lithium zinc indium selenide LiZn2InSe4 (space group I-42m)
functional: derived from G0W0 with the Wannier-Mott model (from r²SCAN)
computed optical bandgap mismatch relative to a target of 2.5 eV: 0.31 eV